Computed values

At the PET-OMat-S (machine-learned potential) level, BiLi$_{4}$Ag$_{2}$Sb (No. 129) (uniaxial strain ε = -0.5% along [100]) shows an E$_{strain}$ of 0.073 meV atom⁻¹ and a σ (uniaxial, tension positive) of -0.247 GPa. According to PBE, ordered Cd$_{0.75}$Hg$_{0.25}$Se$_{0.5}$Te$_{0.5}$ (No. 25) ((001) biaxial strain, ε = -2%) has an E$_{strain}$ of 3.295 meV atom⁻¹ and an average in-plane stress (tensile positive) of -0.804 GPa.